Computed values

TASK predicts that Rb2TeO3 (rubidium tellurite) (space group P321, No. 150) (fixed Cs2TeO3 cell) has a computed smallest valence-to-conduction band gap at the same k-point of 5.123 eV.
HSEsol gives monoclinic disilver carbonate (P = 4 GPa) a computed smallest valence-to-conduction band gap at the same k-point of 2.613 eV.
hybrid DFT (HSE06) predicts that Al2In3P2Sb3 (space group R3m, No. 160) (-1.5% (0001) biaxial strain) has a computed smallest valence-to-conduction band gap at the same k-point of 0.323 eV.
evGW@r²SCAN predicts that InGaAl2N4 (space group C2/m) has a computed smallest valence-to-conduction band gap at the same k-point of 3.715 eV.